At the DFT-r2SCAN level, Ir3PdSn4 [P2/m] shows a ΔHf of -0.33 eV atom⁻¹. According to r2SCAN+rVV10, HfSnBr6 [P-31c] has a ΔHf of -1.30 eV atom⁻¹. According to DFT-r2SCAN, SrRhAgGe [P4/nmm] has a ΔHf of -0.55 eV atom⁻¹. According to DFT-r2SCAN, La6PdAu2N [P2_1/c] has a ΔHf of -0.81 eV atom⁻¹. At the DFT-r2SCAN level, PaVSiO6 [P312] shows a ΔHf of -3.16 eV atom⁻¹. At the r2SCAN+U level, Li4FeSbO6 [C2] shows a ΔHf of -2.06 eV atom⁻¹. At the DFT-r2SCAN level, RbK3(O2)3 [R-3c] shows a ΔHf of -1.00 eV atom⁻¹. According to DFT-r2SCAN, NaGaCr4S8 [F-43m] has a ΔHf of -1.05 eV atom⁻¹. According to DFT-r2SCAN, Ti2Fe2RuIrGa2 [P-4m2] has a ΔHf of -0.52 eV atom⁻¹. At the DFT-r2SCAN level, Rh3Ir3Pt [R-3] shows a ΔHf of -0.01 eV atom⁻¹. At the r2SCAN+rVV10 level, C16H28O2S2Si4 [P-1] shows a ΔHf of -0.30 eV atom⁻¹. At the DFT-r2SCAN level, Mn5S6 [C2/m] shows a ΔHf of -1.00 eV atom⁻¹. According to DFT-r2SCAN, HfZr3Ti [Cmcm] has a ΔHf of 0.06 eV atom⁻¹. According to DFT-r2SCAN, Sc2ZrCuO [P4/mmm] has a ΔHf of -1.29 eV atom⁻¹. At the r2SCAN+rVV10 level, Tl3Pu3HfTe8 [R-3m] shows a ΔHf of -1.01 eV atom⁻¹. According to DFT-r2SCAN, LiSb3O4Br2 [Amm2] has a ΔHf of -1.38 eV atom⁻¹. According to DFT-r2SCAN, Nb12Zn3Al [Pmmm] has a ΔHf of -0.07 eV atom⁻¹. At the DFT-r2SCAN level, Ba7Ga10 [R-3m] shows a ΔHf of -0.50 eV atom⁻¹. According to r2SCAN+rVV10, Cu2MgBr4 [I-42m] has a ΔHf of -0.86 eV atom⁻¹. At the DFT-r2SCAN level, HfZr2As2 [P4/mbm] shows a ΔHf of -1.10 eV atom⁻¹. According to DFT-r2SCAN, Ag3IrBr2F6 [C2/m] has a ΔHf of -1.24 eV atom⁻¹. According to DFT-r2SCAN, Sr3Ca2Pt2 [C2/c] has a ΔHf of -0.67 eV atom⁻¹. According to r2SCAN+rVV10, tungsten ditelluride [P-6m2] has a ΔHf of -0.05 eV atom⁻¹. Measurements on WTe2 (Pmn21) find a formation enthalpy of -38 kJ/mol (single crystal, 298.15 K, fluorine combustion calorimetry). At the r2SCAN+U level, Mn2OF3 [Amm2] shows a ΔHf of -2.62 eV atom⁻¹.